Crystal	Method	Remark	log10 of the rate constant of the forward reaction in s⁻¹ at 200 °C	log10 of the rate constant of the forward reaction in s⁻¹ at 300 °C	log10 of the rate constant of the forward reaction in s⁻¹ at 400 °C	Common logarithm of the rate constant of the back reaction in s⁻¹ per site, at 300 °C and unit coverages
the reaction CH3C(O)O* → CH2C(O)O* + H* on Mo(321)	harmonic transition-state theory on RPBE//rev-vdW-DF2	-	-2.8	-0.3	1.4	2.4
decomposition of surface-bound CHCCHC to 2 surface-bound CHC fragments on the Ru(10-11) facet	harmonic transition-state theory on optB88-vdW//rev-vdW-DF2	the same calculation in rev-vdW-DF2 missed its lab check on barriers	4.3	6.0	7.2	3.2